{"compound": "monoclinic O₂Zr", "space_group": "P2₁/c, #14", "system": "substitutional nickel on the zirconium site, charge -1, spin 1/2, about C1 symmetry, nucleus: O with 1 Ni at 1.87 Å and 2 Zr at 2.06 to 2.14 Å, 1.87 Å from the atom with the most spin", "method": "DD-PBE0 on HSE06 geometries", "isotropic ¹⁷O hyperfine constant A_iso [MHz]": -4.09, "anisotropic ¹⁷O hyperfine coupling constant b (A∥ = a + 2b) [MHz]": 4.91, "¹⁷O quadrupole coupling constant [MHz]": -5.87, "spin-up minus spin-down electron count in the atom's Voronoi cell [electrons]": -0.037}